DFT results

We ran PBEsol+D3(BJ) on a Se atom occupying an As lattice site in BaGe2As2 (P42mc) (substituted fraction x = 1/16) (remark: doubtful: it includes the strain energy of another functional's geometry) and found that its substitutional energy is -0.5 eV.